Al1 O4 Sc1 Zn1 (R3m, #160), uniaxially strained by -1.2% along [0001] / LDA / strain-induced change in total energy: 1.169 meV/atom / σ_uniaxial (tensile > 0): -2.925 GPa